{"formula": "NiAg2Cu4", "sg": "I4mm", "xc": "DFT-PBEsol", "remark": "without LO-TO splitting", "highest optical phonon frequency at Γ [1/cm]": 261}
{"formula": "Ti4VGa5", "sg": "P4/mmm", "xc": "DFT-PBEsol", "remark": "without LO-TO splitting", "highest optical phonon frequency at Γ [1/cm]": 283}